Calculated properties

crystal & symmetry & method & remark & excess enthalpy over a mechanical mixture of Fm$\bar{3}$m SnTe and Fm$\bar{3}$m CaTe [meV atom⁻¹] \\
\hline
Ca3SnTe4 & Pm-3m & DFT (LDA) & doubtful: the cell and its end members may not have kept one structure & 21.57 \\